Simulation summary

| formula | symmetry | method | remark | formation energy referenced to the P4/mmm phases of Ca2IrInN and Ca2IrGaN [meV atom⁻¹] |
|---|---|---|---|---|
| Ca4Ir2InGaN2 | I4/mmm | PBEsol | doubtful: the cell and its end members may not have kept one structure | 2.037 |